bare Cu(111) surface, diethyl disulfide adsorbed, cell footprint 0.88 nm²
functional: r²SCAN+rVV10
remark: crowded by its periodic images
shortest sulfur–copper distance, from the molecule to the surface: 2.32 Å
Q_Bader(adsorbate): 0.06 e